Simulation summary

mercury cadmium sulfide HgCd₃S₄ in P4̄3m, #215, missing sulfur atom | r2SCAN+rVV10 with HSE06 band edges | (0/2+) charge transition level above the VBM: 0.88 eV | (0/2+) charge transition level below the CBM: 0.79 eV